First-principles data

Task: estimate the rev-vdW-DF2//r2SCAN+rVV10 result for a neutral C atom on As's site in clean GaAs(001)(2×4)-β2 (in-plane supercell area 2.55 nm²) (remark: r2SCAN+rVV10 missed its lab check; a carrier lies partly on the slab's underside; may include the trapping of the dopant's carrier).
Answer: segregation energy from the seventh atomic layer to the top atomic layer (negative if favourable) 0.60 eV, segregation energy from the seventh atomic layer to the third atomic layer (a fourfold site) (negative if favourable) -0.15 eV, segregation energy from the seventh atomic layer to the third atomic layer (a threefold site next to one anion) (negative if favourable) 0.59 eV and segregation energy from the seventh atomic layer to the fifth atomic layer (negative if favourable) 0.10 eV

Q: What does HSE06-D3(BJ)//r2SCAN+rVV10 give for a neutral Sb atom on As's site in clean GaAs(001)-β2(2×4) (2.55 nm² cell) (remark: r2SCAN+rVV10 missed its lab check)?
A: The segregation energy from the seventh atomic layer to the top atomic layer (negative if favourable) is -0.44 eV, the segregation energy from the seventh atomic layer to the third atomic layer (a fourfold site) (negative if favourable) is -0.30 eV, the segregation energy from the seventh atomic layer to the third atomic layer (a threefold site next to one anion) (negative if favourable) is -0.52 eV and the segregation energy from the seventh atomic layer to the fifth atomic layer (negative if favourable) is -0.14 eV.

Task: estimate the rev-vdW-DF2//r2SCAN+rVV10 result for a neutral N atom on P's site in (2×4) mixed-dimer phase of the bare InP(001) surface (in-plane supercell area 2.77 nm²) (remark: r2SCAN+rVV10 missed its lab check; includes a rearrangement of the surface).
Answer: segregation energy from the seventh atomic layer to the top atomic layer (negative if favourable) 0.31 eV

Task: estimate the RPBE//r2SCAN+rVV10 result for a neutral S atom on P's site in (2×4) mixed-dimer phase of the bare InP(001) surface (in-plane supercell area 2.77 nm²) (remark: r2SCAN+rVV10 missed its lab check).
Answer: segregation energy from the seventh atomic layer to the top atomic layer (negative if favourable) -0.45 eV and segregation energy from the seventh atomic layer to the third atomic layer (negative if favourable) -0.46 eV

Task: estimate the rev-vdW-DF2//r2SCAN+rVV10 result for a neutral As atom on P's site in (2×4) mixed-dimer phase of the bare InP(001) surface (in-plane supercell area 2.77 nm²) (remark: r2SCAN+rVV10 missed its lab check).
Answer: segregation energy from the seventh atomic layer to the top atomic layer (negative if favourable) -0.28 eV, segregation energy from the seventh atomic layer to the third atomic layer (negative if favourable) -0.11 eV and segregation energy from the seventh atomic layer to the fifth atomic layer (negative if favourable) -0.03 eV

Q: What does r2SCAN+rVV10 give for a neutral P atom on As's site in clean GaAs(001)(2×4)-β2 (in-plane supercell area 2.55 nm²) (remark: this method missed its lab check)?
A: The segregation energy from the seventh atomic layer to the top atomic layer (negative if favourable) is 0.29 eV, the segregation energy from the seventh atomic layer to the third atomic layer (a fourfold site) (negative if favourable) is -0.07 eV, the segregation energy from the seventh atomic layer to the third atomic layer (a threefold site next to one anion) (negative if favourable) is 0.30 eV and the segregation energy from the seventh atomic layer to the fifth atomic layer (negative if favourable) is -0.02 eV.